DFT results

formula, space group, method, avg. Bader charge (Nb) [e], avg. Bader charge (C) [e], avg. Bader charge (H) [e], avg. Bader charge (S) [e], avg. Bader charge (Cl) [e]
C4H10Cl4NbS2, #4, r2SCAN+rVV10, 2.11, -0.12, 0.09, -0.06, -0.59